Computed values

1. copper dialuminide (space group I4/mcm, #140), freestanding 0.57-nm-thick (110)-oriented thin film, 5 atomic layers, both faces Al-terminated and cut 1.35 Å above the next Al layer, with 4.9 H atoms/nm² adsorbed in an ordered layer on the top face, 300 K, current along [1-1-1]: RPBE on rescaled r2SCAN geometries (remark: not checked against measurements) G_ball/W (ΔE_F = +0.2 eV) 3.80 G₀/nm